Calculated properties

Within HSE06 on r2SCAN+rVV10 geometries, vacancy-compensated Sr-doped Hf₀.₅Zr₀.₅O₂ (monoclinic, P21/c) with 3.12% Sr on cation sites and 1.56% vacancies on O sites (clamped to the polar phase's (001) plane at +1% biaxial strain, in its own lowest orientation, one quasi-random Zr16Hf15SrO63 cell) (remark: not checked against measurements) is found to have a highest filled level relative to the polar Pca21 film's (aligned at the anions) of -0.03 eV and a lowest empty level relative to the polar Pca21 film's (aligned at the anions) of 0.22 eV.